We ran DFT-r2SCAN on V5WRu2 (I4/mmm) and found that its imaginary part of the interband dielectric function at 0.5 eV is 82, its imaginary part of the interband dielectric function at 0.75 eV is 64, its imaginary part of the interband dielectric function at 1 eV is 53, its imaginary part of the interband dielectric function at 1.25 eV is 36, its imaginary part of the interband dielectric function at 1.5 eV is 32 and its imaginary part of the interband dielectric function at 2 eV is 30.
We ran DFT-r2SCAN on Zr6AlO (R-3) and found that its density of states at the Fermi level is 0.87 per eV per atom.